Calculated properties

| compound | system | method | result |
|---|---|---|---|
| gaseous ZrF(OH)3⁺ | doublet, cation of: fluorotrihydroxozirconium | ωB97X-D3(BJ) | charge on the Zr atom from Hirshfeld population analysis (HPA) 1.18 e; charge on the F atom from Hirshfeld population analysis (HPA) -0.22 e; min. Hirshfeld charge, single OH ligand -0.10 e; most positive Hirshfeld partial charge on a single hydroxide ligand 0.08 e; unpaired spin population on zirconium from Hirshfeld analysis -0.03; unpaired spin population on fluorine from Hirshfeld analysis 0.00 |
| gaseous ZrH4 | name: zirconium tetrahydride | ωB97X-D3(BJ) | charge on the Zr atom from Hirshfeld population analysis (HPA) 0.73 e; Hirshfeld partial charge on each hydrogen atom -0.18 e |